Simulation summary

When substitutional Na on the Al site (Na_Al) in AlN (aluminum nitride) (charge +2, spin 1, about C3v symmetry, nucleus: Al with 4 N at 1.89 Å, 6.08 Å from the atom with the most spin) is calculated with r2SCAN on HSE06 geometries (remark: the ground state is unsure; may be spin-contaminated), the quadrupole coupling eQVzz/h of ²⁷Al is 0.71 MHz and the net spin on the atom (in its Voronoi cell) is 0.004 electrons.

When a complex of substitutional Ga on the Al site and substitutional Hf on the Al site (Ga_Al–Hf_Al) in θ-Al2O3 (charge 0, spin 1/2, on the Al site with 4 O at a mean 1.77 Å and the Al site with 6 O at a mean 1.93 Å, about C1 symmetry, nucleus: Al with 6 O at 1.79 to 2.01 Å, 3.06 Å from the atom with the most spin) is calculated with HSE06 (remark: this charge is never the stable one), the quadrupole coupling eQVzz/h of ²⁷Al is -6.93 MHz, the field-gradient asymmetry η is 0.34, the net spin on the atom (in its Voronoi cell) is 0.011 electrons, the net s spin on the atom (in its PAW sphere) is 0.007 electrons, the net p spin on the atom (in its PAW sphere) is 0.004 electrons and the net d spin on the atom (in its PAW sphere) is 0.002 electrons.